Within RPBE, Zn diffusion along the coincidence-site-lattice interface between Cu(111) and Ru(0001) (near-coincidence match 13:12, rotated through 16.1°, Ru layer strained in plane by -2.7% and -2.7%) (remark: the same calculation in r2SCAN missed its lab check; an idealized interface) is found to have an energy of the substitutional Zn above the most stable state of Zn there of 0.00 eV, an energy of the pair of substitutional Zn and a vacancy on Cu sites above the most stable state of Zn there of 0.72 eV and an energy of the Zn interstitial or interstitialcy above the most stable state of Zn there of 1.63 eV.